Q: What does r²SCAN+rVV10 give for SiMe3(OMe) adsorbed on bare Ir(111) (molecularly adsorbed at 0.98 per nm²)?
A: The shortest bond from adsorbate O to surface Ir is 2.38 Å, the largest Si-O bond length change upon adsorption is 0.050 Å, the largest C-O bond length change upon adsorption is 0.017 Å and the largest Si-C bond length change upon adsorption is -0.012 Å.